Simulation summary

Compound; Symmetry; System; Functional; Remark; Result
cubic Sc6Ge2N; Fm-3m; -; PET-MAD-S 1.6 (machine-learned potential); -; "shear modulus (Hill average) 34.92 GPa; Young's modulus (Hill average) 92.73 GPa; elastic constant C11 117.6 GPa; elastic constant C12 75.88 GPa; elastic constant C44 49.30 GPa; highest zone-centre vibration of the computed cell 507.1 cm⁻¹"
rhombohedral Hf4BaS8; R-3m; oxygen atom occupying a sulfur lattice site (site 2 of 2), substituted fraction x = 1/16; PBEsol; -; substitution energy -2.10 eV
Rh3Ga; I4/mmm; (100) surface, 7.7 Å film; rMS-RPBEl; -; density of states within about 0.2 eV of the Fermi level 1.033 states/eV per atom
triclinic BiTeO4; P1; iodine atom occupying a tellurium lattice site (3-fold site), substituted fraction x = 1/8; HSE06; -; "calculated widest gap near the Fermi level 1.896 eV; calculated gap between filled and empty levels 0.000 eV"
orthorhombic Sc3Mg5; Cmmm; -; HSE06; -; density of states within about 0.4 eV of the Fermi level 0.624 states/eV per atom
tetragonal VTa2O6; P42/mnm; rhenium atom occupying a tantalum lattice site, substituted fraction x = 1/8; r2SCAN; "not the ground state; doubtful: the run may have ended in a false, metastable or unconverged electronic or spin state"; mean distance from the doped site to its 6 nearest neighbours 2.030 Å
tetragonal ZnAgSr2; P4/mmm; -; HSE06; -; calculated band gap 0.00 eV
orthorhombic Pd12Sr; Immm; neutral palladium vacancy (site 1 of 3), supercell of 26 atoms; HSE06; -; density of states within about 0.4 eV of the Fermi level 0.930 states/eV per atom
monoclinic Zn5MgO6; C2/m; (100) facet, 19.1-Å-thick slab; r2SCAN; -; calculated smallest direct gap 1.667 eV
cubic BiHgBaNa; F-43m; neutral sodium vacancy, 32 atoms per supercell, pure elements as reference; r²SCAN+SOC; doubtful: it includes the strain energy of another functional's geometry; defect formation energy 1.55 eV
monoclinic Cd2OS; Cm; (010) facet, 3.9-Å-thick slab; r²SCAN+D3(BJ); -; surface energy 0.63 J/m2
titanium orthosilicate; -; film with its surfaces parallel to the (010) planes, thickness ≈ 9 Å, indices referred to the ordered cell, Se substituted for the outermost O; r2SCAN; doubtful; work function 5.23 eV
RuCo2GeSi2; P4mm; -; HSE06; doubtful: it includes the strain energy of another functional's geometry; energy of formation -0.33 eV/atom
trigonal RbCsTeF6; P3; neutral fluorine self-interstitial, supercell of 27 atoms; DD-RSH-CAM; doubtful; calculated widest gap near the Fermi level 4.603 eV
davemaoite (calcium metasilicate); Pm-3m; iron atom occupying a calcium lattice site, substituted fraction x = 1/8; PBEsol; -; "net spin moment of the cell 4 μB; largest spin moment on one atom 3.574 μB"
AgPS; Pnma; (100) surface, 11.8 Å film; HISS; -; ionization energy 5.28 eV